Computed values

Br$_3$MnN (space group No. 12) by r2SCAN+U+rVV10 shifted to the HSE06 gap → refractive index n (λ → ∞) 2.09, clamped-ion dielectric permittivity ε(∞) 4.38, Δn(λ → ∞) 0.656, birefringence at a wavelength of 589 nm 0.865, photon energy at which the direct absorption coefficient reaches 1 μm⁻¹ 1.60 eV, calculated offset of the absorption onset above the band gap 0.05 eV
NaCaNbO4 (space group Cmcm) by r2SCAN shifted to the HSE06 gap → refractive index n (λ → ∞) 1.80, clamped-ion dielectric permittivity ε(∞) 3.24, refractive index at 589 nm 1.83, Δn(λ → ∞) 0.055, birefringence at a wavelength of 589 nm 0.058, Abbe value 39
RbIrF6 (space group R-3m) by r2SCAN shifted to the HSE06 gap → refractive index n (λ → ∞) 1.63, clamped-ion dielectric permittivity ε(∞) 2.66, refractive index at 589 nm 1.65, Δn(λ → ∞) 0.008, birefringence at a wavelength of 589 nm 0.015, photon energy at which the direct absorption coefficient reaches 1 μm⁻¹ 2.54 eV
wollastonite (CaO$_3$Si) (space group No. 2) by r2SCAN shifted to the HSE06 gap → refractive index n (λ → ∞) 1.62, clamped-ion dielectric permittivity ε(∞) 2.63, refractive index at 589 nm 1.63, Δn(λ → ∞) 0.011, birefringence at a wavelength of 589 nm 0.012, Abbe value 69 [experiment: refractive index 1.632 (wollastonite, at 589 nm, single listed value), size of the birefringence 0.014 (wollastonite, at 589 nm, gamma minus alpha)]
CuGdO$_3$ (space group No. 167) by r2SCAN shifted to the HSE06 gap → refractive index n (λ → ∞) 3.09, clamped-ion dielectric permittivity ε(∞) 9.53, refractive index at 589 nm 4.02, Δn(λ → ∞) 0.117, birefringence at a wavelength of 589 nm 0.232, photon energy at which the direct absorption coefficient reaches 1 μm⁻¹ 2.36 eV
BeS (space group No. 186) by r2SCAN shifted to the HSE06 gap → refractive index n (λ → ∞) 2.22, clamped-ion dielectric permittivity ε(∞) 4.93, refractive index at 589 nm 2.28, Δn(λ → ∞) 0.004, birefringence at a wavelength of 589 nm 0.004, Abbe value 33
CrO$_6$RuSr$_2$ (space group No. 12) by r2SCAN+U shifted to the HSE06 gap → refractive index n (λ → ∞) 2.58, clamped-ion dielectric permittivity ε(∞) 6.68, refractive index at 589 nm 3.08, Δn(λ → ∞) 0.011, birefringence at a wavelength of 589 nm 0.023, photon energy at which the direct absorption coefficient reaches 1 μm⁻¹ 2.30 eV
BiGeO$_4$Rb (space group No. 11) by r2SCAN shifted to the HSE06 gap → refractive index n (λ → ∞) 1.83, clamped-ion dielectric permittivity ε(∞) 3.33, refractive index at 589 nm 1.87, Δn(λ → ∞) 0.056, birefringence at a wavelength of 589 nm 0.065, Abbe value 27
Nb$_2$O$_7$Tl$_4$ (space group No. 164) by r2SCAN+rVV10 shifted to the HSE06 gap → refractive index n (λ → ∞) 2.18, clamped-ion dielectric permittivity ε(∞) 4.76, refractive index at 589 nm 2.27, Δn(λ → ∞) 0.094, birefringence at a wavelength of 589 nm 0.114, Abbe value 18
AlCrGa$_2$O$_6$ (space group No. 146) by r2SCAN+U shifted to the HSE06 gap → refractive index n (λ → ∞) 1.94, clamped-ion dielectric permittivity ε(∞) 3.75, refractive index at 589 nm 1.97, Δn(λ → ∞) 0.021, birefringence at a wavelength of 589 nm 0.022, Abbe value 47
CsO$_6$Se$_2$Tl$_3$ (space group No. 147) by r2SCAN shifted to the HSE06 gap with spin–orbit coupling → refractive index n (λ → ∞) 2.02, clamped-ion dielectric permittivity ε(∞) 4.09, refractive index at 589 nm 2.10, Δn(λ → ∞) 0.068, birefringence at a wavelength of 589 nm 0.059, Abbe value 18
Fe$_2$Na$_4$O$_5$ (space group No. 14) by r2SCAN+U shifted to the HSE06 gap → refractive index n (λ → ∞) 1.79, clamped-ion dielectric permittivity ε(∞) 3.20, refractive index at 589 nm 1.84, Δn(λ → ∞) 0.055, birefringence at a wavelength of 589 nm 0.064, Abbe value 19
C$_9$H$_8$BrIOSe (space group No. 4) by r2SCAN+rVV10 shifted to the HSE06 gap → refractive index n (λ → ∞) 1.89, clamped-ion dielectric permittivity ε(∞) 3.58, refractive index at 589 nm 1.95, Δn(λ → ∞) 0.420, birefringence at a wavelength of 589 nm 0.486, Abbe value 18
leucophanite (BeCaFNaO$_6$Si$_2$) by r2SCAN shifted to the HSE06 gap → refractive index n (λ → ∞) 1.58, clamped-ion dielectric permittivity ε(∞) 2.49, refractive index at 589 nm 1.59, Δn(λ → ∞) 0.006, birefringence at a wavelength of 589 nm 0.006, Abbe value 81 [experiment: refractive index 1.595 (leucophanite, at 589 nm, single listed value), size of the birefringence 0.025 (leucophanite, at 589 nm)]
LuO$_7$Rb$_3$Si$_2$ (space group No. 194) by r2SCAN shifted to the HSE06 gap → refractive index n (λ → ∞) 1.66, clamped-ion dielectric permittivity ε(∞) 2.76, refractive index at 589 nm 1.68, Δn(λ → ∞) 0.001, birefringence at a wavelength of 589 nm 0.002, Abbe value 64
KAg3Mn(CN)6 (space group P312) by r2SCAN shifted to the HSE06 gap → refractive index n (λ → ∞) 1.77, clamped-ion dielectric permittivity ε(∞) 3.12, refractive index at 589 nm 1.82, Δn(λ → ∞) 0.128, birefringence at a wavelength of 589 nm 0.116, Abbe value 19
Cs3Ho3NpS8 (space group R-3m) by r2SCAN+rVV10 shifted to the HSE06 gap → refractive index n (λ → ∞) 2.10, clamped-ion dielectric permittivity ε(∞) 4.42, refractive index at 589 nm 2.19, Δn(λ → ∞) 0.105, birefringence at a wavelength of 589 nm 0.135, Abbe value 16
AlGaTe$_4$Zn (space group No. 82) by r2SCAN+rVV10 shifted to the HSE06 gap → refractive index n (λ → ∞) 2.85, clamped-ion dielectric permittivity ε(∞) 8.11, refractive index at 589 nm 3.27, Δn(λ → ∞) 0.018, birefringence at a wavelength of 589 nm 0.058, photon energy at which the direct absorption coefficient reaches 1 μm⁻¹ 2.12 eV
3R-CuInO$_2$ by r2SCAN shifted to the HSE06 gap → refractive index n (λ → ∞) 2.07, clamped-ion dielectric permittivity ε(∞) 4.29, refractive index at 589 nm 2.15, Δn(λ → ∞) 0.157, birefringence at a wavelength of 589 nm 0.195, photon energy at which the direct absorption coefficient reaches 1 μm⁻¹ 3.08 eV
AmLi$_5$O$_6$ (space group No. 12) by r2SCAN shifted to the HSE06 gap → refractive index n (λ → ∞) 2.19, clamped-ion dielectric permittivity ε(∞) 4.80, refractive index at 589 nm 2.44, Δn(λ → ∞) 0.069, birefringence at a wavelength of 589 nm 0.171, photon energy at which the direct absorption coefficient reaches 1 μm⁻¹ 2.13 eV
BrCdCl$_3$Cs$_2$ (space group No. 71) by r2SCAN+rVV10 shifted to the HSE06 gap → refractive index n (λ → ∞) 1.71, clamped-ion dielectric permittivity ε(∞) 2.94, refractive index at 589 nm 1.74, Δn(λ → ∞) 0.021, birefringence at a wavelength of 589 nm 0.025, Abbe value 34
Bi$_3$S$_6$Sb (space group No. 36) by r2SCAN+rVV10 shifted to the HSE06 gap → refractive index n (λ → ∞) 3.40, clamped-ion dielectric permittivity ε(∞) 11.6, refractive index at 589 nm 4.47, Δn(λ → ∞) 0.303, birefringence at a wavelength of 589 nm 0.859, photon energy at which the direct absorption coefficient reaches 1 μm⁻¹ 1.92 eV
KTlSiSe3 (space group C2/m) by r2SCAN+rVV10 shifted to the HSE06 gap → refractive index n (λ → ∞) 2.41, clamped-ion dielectric permittivity ε(∞) 5.80, refractive index at 589 nm 2.60, Δn(λ → ∞) 0.174, birefringence at a wavelength of 589 nm 0.241, photon energy at which the direct absorption coefficient reaches 1 μm⁻¹ 2.91 eV
AmCoO$_3$ (space group No. 12) by r2SCAN+U shifted to the HSE06 gap → refractive index n (λ → ∞) 2.52, clamped-ion dielectric permittivity ε(∞) 6.36, refractive index at 589 nm 2.79, Δn(λ → ∞) 0.255, birefringence at a wavelength of 589 nm 0.408, photon energy at which the direct absorption coefficient reaches 1 μm⁻¹ 2.58 eV
Sc2O2Se (space group Fddd) by r2SCAN shifted to the HSE06 gap → refractive index n (λ → ∞) 2.50, clamped-ion dielectric permittivity ε(∞) 6.23, refractive index at 589 nm 2.64, Δn(λ → ∞) 0.184, birefringence at a wavelength of 589 nm 0.228, Abbe value 14
C$_{16}$H$_{20}$O (space group No. 2) by r2SCAN+rVV10 shifted to the HSE06 gap → refractive index n (λ → ∞) 1.72, clamped-ion dielectric permittivity ε(∞) 2.95, refractive index at 589 nm 1.75, Δn(λ → ∞) 0.212, birefringence at a wavelength of 589 nm 0.239, Abbe value 34
AlBr$_3$ClCu (space group No. 1) by r2SCAN+rVV10 shifted to the HSE06 gap → refractive index n (λ → ∞) 1.83, clamped-ion dielectric permittivity ε(∞) 3.33, refractive index at 589 nm 1.86, Δn(λ → ∞) 0.028, birefringence at a wavelength of 589 nm 0.031, Abbe value 36
ZrSe3 (space group Cmcm) by r2SCAN+rVV10 shifted to the HSE06 gap → refractive index n (λ → ∞) 3.10, clamped-ion dielectric permittivity ε(∞) 9.63, refractive index at 589 nm 3.58, Δn(λ → ∞) 0.603, birefringence at a wavelength of 589 nm 0.853, photon energy at which the direct absorption coefficient reaches 1 μm⁻¹ 1.67 eV
Na3Yb2(BO3)3 (space group Amm2) by r2SCAN shifted to the HSE06 gap → refractive index n (λ → ∞) 1.68, clamped-ion dielectric permittivity ε(∞) 2.84, refractive index at 589 nm 1.71, Δn(λ → ∞) 0.027, birefringence at a wavelength of 589 nm 0.036, Abbe value 38
O$_{13}$P$_4$W (space group No. 2) by r2SCAN+rVV10 shifted to the HSE06 gap → refractive index n (λ → ∞) 1.87, clamped-ion dielectric permittivity ε(∞) 3.48, refractive index at 589 nm 1.94, Δn(λ → ∞) 0.132, birefringence at a wavelength of 589 nm 0.168, Abbe value 15
MgO$_6$WZn$_2$ (space group No. 146) by r2SCAN shifted to the HSE06 gap → refractive index n (λ → ∞) 2.12, clamped-ion dielectric permittivity ε(∞) 4.50, refractive index at 589 nm 2.19, Δn(λ → ∞) 0.033, birefringence at a wavelength of 589 nm 0.036, Abbe value 23
F$_4$OSeTl$_2$ (space group No. 63) by r2SCAN+rVV10 shifted to the HSE06 gap → refractive index n (λ → ∞) 1.92, clamped-ion dielectric permittivity ε(∞) 3.67, refractive index at 589 nm 1.96, Δn(λ → ∞) 0.103, birefringence at a wavelength of 589 nm 0.120, Abbe value 26